Simulation summary

With B2GP-PLYP-D3(BJ)//ωB97X-D3(BJ), we obtain for the gas-phase dissociative ionization e⁻ + BF2I → BFI⁺ + F + 2 e⁻ (remark: not checked against measurements) a thermochemical threshold energy at 0 K of 14.41 eV. Calculations on an adlayer of atomic Sc on Sc/Si-terminated ScSi(010) (axes c < a < b) (cell cross-section 1.16 nm^2) with RPBE//rev-vdW-DF2 (remark: not checked against measurements; at best metastable in rev-vdW-DF2; the program warned about an electronic state) yield a mean formation energy per adsorbate (12.0 per nm², against Sc(s)) of 0.23 eV. Calculations on SiHCl3(a) → SiCl3(a) + H(a) on the Ni(111) facet with r2SCAN+rVV10//rev-vdW-DF2 (remark: the same calculation in rev-vdW-DF2 missed its lab check; the path may rise further; it probably has a faster way to split; only an estimate, as no saddle converged; further bonds break past the saddle) yield an activation barrier from the adsorbed reactant of 0.31 eV and an energy of the transition state relative to the gas-phase reactant of -0.24 eV. With transition-state theory on r2SCAN+rVV10, we obtain for the reaction Si-H + H2O → Si-OH + H2 of one molecule with one Si-H bond in a-Si:H supercell of composition H12Si108 (hydrogen atomic fraction 10%) (at one 1.49 Å bond picked as typical, with the attacked Si bonded to H at 1.49, H at 1.49, Si at 2.34 and Si at 2.36 Å, and the leaving H to 1 Si) (remark: not checked against measurements; a learned potential made the glass; some cells of the glass have a lower form; no tunnelling or back reaction) a log10 of the rate per bond in s⁻¹ (in equilibrium with the gas at 1 bar, 400 °C) of -5.3 and a log10 of the rate per bond in s⁻¹ (in equilibrium with the gas at 1 bar, 900 °C) of -0.6. With DFT (r2SCAN), we obtain for a Rh substitutional on Si (Rh_Si) in zinc-blende SiGe (chemically ordered alloy, total spin moment of 0 μ_B in the +1 charge state and 1 μ_B in the 0 charge state) (remark: the same atoms are lower as another defect; such values missed their lab check) a relaxation energy (charge +1, from the geometry of charge 0) of 0.12 eV, a Huang Rhys factor (charge +1, from the geometry of charge 0) of 8.9, an effective phonon energy (charge +1, along the +1/0 configuration coordinate) of 13 meV, a relaxation energy (charge 0, from the geometry of charge +1) of 0.03 eV, a Huang Rhys factor (charge 0, from the geometry of charge +1) of 2.4 and an effective phonon energy (charge 0, along the +1/0 configuration coordinate) of 13 meV. With LAK + Boltzmann transport with a constant mean free path, we obtain for tetragonal intermetallic LaCu2Sn2 (space group P4/nmm, #129) (r2SCAN-relaxed structure) (remark: not checked against measurements) a transverse orbital magnetoresistance Δρ/ρ (averaged over three axes, with field times mean free path at 100 T nm) of 4.0 %, a transverse orbital magnetoresistance Δρ/ρ (averaged over three axes, with field times mean free path at 1000 T nm) of 69 %, a longitudinal orbital magnetoresistance Δρ/ρ (averaged over three axes, with field times mean free path at 100 T nm) of 2.2 % and a longitudinal orbital magnetoresistance Δρ/ρ (averaged over three axes, with field times mean free path at 1000 T nm) of 32 %. Calculations on the gas-phase dissociative ionization e⁻ + InClBr2 → InClBr⁺ + Br + 2 e⁻ with r2SCAN-D4//ωB97X-D3(BJ) (remark: not checked against measurements) yield a thermochemical threshold energy at 0 K of 11.21 eV. With DFT (LDA), we obtain for HfO2:B (6.25 cat%) in the monoclinic P21/c phase with compensating V_O on 1.56% of sites (no applied stress, one SQS realization with cell contents Hf30B2O63) (remark: not checked against measurements) an energy relative to the polar Pca21 phase of -50.5 meV per formula unit.